We ran DFT-LDA on AlGaInSb3 (11-20) [P3m1, trigonal] (slab thickness = 6.6 Å) (remark: doubtful: it includes the strain energy of another functional's geometry) and found that its surface energy is 0.65 J/m2.
When ThCr2Si2-type Rh2BaAs2 (101) (slab thickness = 7.7 Å) is calculated with DFT-LDA, the surface energy is 1.09 J/m2.
When a neutral Al monovacancy (next to 3 As and 1 Sb) in ordered Ga0.25Al0.75As0.5Sb0.25P0.25 [Pm, monoclinic] (periodic cell with 32 atoms) is calculated with DFT (PBEsol), the mean outward shift of the defect site's first shell of neighbours is -0.329 Å and the largest shift of a host atom is 0.857 Å.
When fluorite-type CoSi2 (111) [Fm-3m, cubic] (slab thickness = 9.2 Å) is calculated with DFT (PBEsol), the surface energy is 1.77 J/m2.
When In2SeS [R3m] is calculated with r2SCAN meta-GGA, the calculated smallest direct gap is 0.914 eV.
When SnCdPbSe3 [Cm, monoclinic] is calculated with PET-OMat-S (machine-learned potential), the bulk modulus is 35 GPa.
We ran DFT (PBEsol) on NiFeB2 (010) [Amm2, orthorhombic] (slab thickness = 7.1 Å) and found that its mean distance to the nearest neighbour is 1.925 Å, its distance between the film's outermost nuclei is 5.680 Å and its shortest distance between two atoms is 1.751 Å.
We ran DFT (PBEsol) on TiGeSi (010) [Fdd2, orthorhombic] (slab thickness = 8.6 Å) and found that its mean distance to the nearest neighbour is 2.562 Å, its distance between the film's outermost nuclei is 6.727 Å and its shortest distance between two atoms is 2.537 Å.
When NiCoTi2Si8 [Cmmm, orthorhombic] is calculated with rev-vdW-DF2, the density of states within about 0.4 eV of the Fermi level is 0.384 states/eV per atom.
We ran DFT-LDA on the (101) surface of Ni2B [I4/mcm] (6.5 Å film) and found that its work function is 5.07 eV.
We ran DFT (PBEsol) on the (001) surface of rock-salt HfC [Fm-3m] (6.9 Å film) and found that its density of states within about 0.2 eV of the Fermi level is 0.169 states/eV per atom.
We ran MACE-MPA-0 (machine-learned potential) on SnGeCSi5 [Cm, monoclinic] (remark: doubtful: it relaxed to a cell whose proportions differ from the given one's by over 8%) and found that its bulk modulus is 60 GPa.